{"compound": "InGa5As6", "space_group": "P3m1", "method": "r²SCAN", "lattice constant a [angstrom]": 4.044, "c [angstrom]": 20.06}
{"compound": "GaAlIn6P8", "space_group": "P1", "method": "PBE", "average distance from Al to its 4 nearest neighbors [angstrom]": 2.431}
{"compound": "TiTa3C4", "space_group": "Pm-3m", "system": "boron replacing carbon (next to 6 Ta), substituted fraction x = 1/16", "method": "SevenNet-l3i5 (machine-learned potential)", "substitution energy [eV]": 0.33}
{"compound": "Cu4O3", "space_group": "I41/amd", "system": "neutral O interstitial, 28-atom cell, Cu-rich", "method": "PBEsol", "remark": "doubtful: it includes the strain energy of another functional's geometry", "defect formation energy [eV]": 0.43}
{"compound": "chalcopyrite CuGaSe2", "space_group": "I-42d", "system": "(110) surface, 4.0 Å film", "method": "LDA", "valence band maximum below the vacuum level [eV]": 5.87}
{"compound": "AgTi2", "space_group": "I4/mmm", "method": "LDA", "density of states within about 0.2 eV of the Fermi energy [states/eV per atom]": 0.740, "average band velocity magnitude at EF [10⁵ m/s]": 3.295}
{"compound": "AlB2", "system": "(10-11) thin film, ~12 Å thick", "method": "PBEsol", "E_vac − EF [eV]": 4.58}
{"compound": "CsCl-type MnPd", "system": "zinc replacing manganese, substituted fraction x = 1/16", "method": "PBE", "lattice constant a [angstrom]": 3.104, "mean distance between the dopant and its 8 nearest neighbours [angstrom]": 2.660, "ΔV_atom/V_atom [%]": -0.235}
{"compound": "Al2CuCo", "space_group": "Cmmm", "method": "LDA", "Voigt–Reuss–Hill shear modulus [GPa]": 77.74, "Young's modulus (Voigt–Reuss–Hill average) [GPa]": 197.9, "Hill-averaged Poisson ratio": 0.273, "aggregate compressional wave velocity VP [km/s]": 6.809, "shear sound speed (polycrystalline) [km/s]": 3.806, "θD^el [K]": 527.8}
{"compound": "PtSnSe3S", "system": "two-dimensional crystal", "method": "PBE", "valence band maximum below the vacuum level [eV]": 5.41}
{"compound": "Pd2Ni2AuIn5", "space_group": "Pm", "system": "Mg substituting for In (next to 1 Au, 5 In, 3 Ni and 2 Pd), 20% Mg", "method": "PW91", "density of states within about 0.4 eV of the Fermi energy [states/eV per atom]": 0.446}
{"compound": "hexagonal diamond Sn", "method": "RPBE", "remark": "doubtful", "density of states within about 0.2 eV of the Fermi energy [states/eV per atom]": 0.034}
{"compound": "GeGa2Sb2Te7", "space_group": "P3m1", "method": "r²SCAN", "density of states within about 0.4 eV of the Fermi energy [states/eV per atom]": 0.353}
{"compound": "TaTi2LaO8", "space_group": "I-4m2", "system": "(100) surface plane, 10.6 Å thick film", "method": "PBE", "valence band maximum below the vacuum level [eV]": 6.71}
{"compound": "Ni3IrTi4Si4", "space_group": "Pm", "system": "neutral titanium monovacancy (next to 2 Ir, 4 Ni and 5 Si), 24-atom cell, chemical potentials of the pure elements", "method": "PBEsol", "defect formation energy [eV]": 3.91}
{"compound": "CrCuAsBr", "space_group": "R3m", "method": "PBE", "V/N [Å³ per atom]": 20.7}